| crystal | symmetry | functional | result |
|---|---|---|---|
| NiCuAu₂ | Cmmm | r²SCAN | Fermi-level DOS projected onto Ni 3d orbitals (per eV per Ni atom) 0.67; Fermi-level DOS projected onto Cu 3d orbitals (per eV per Cu atom) 0.049; Fermi-level DOS projected onto Au 5d orbitals (per eV per Au atom) 0.076 |
| CeCu₂Ge₂ | I4/mmm | r²SCAN | Fermi-level DOS projected onto Ce 5d orbitals (per eV per Ce atom) 0.33; Fermi-level DOS projected onto Ce 4f orbitals (per eV per Ce atom) 0.63; Fermi-level DOS projected onto Cu 3d orbitals (per eV per Cu atom) 0.065; Fermi-level DOS projected onto Ge 4s orbitals (per eV per Ge atom) 0.010; Fermi-level DOS projected onto Ge 4p orbitals (per eV per Ge atom) 0.19 |